DFT-r2SCAN predicts that Pd11Ag24Te in Cm has a D_calc of 10.74 g/cc, an energy above the convex hull of competing phases of 32 meV per atom, a cohesive energy of 3.29 eV/atom and a Fermi-level density of states of 0.27 per eV per atom.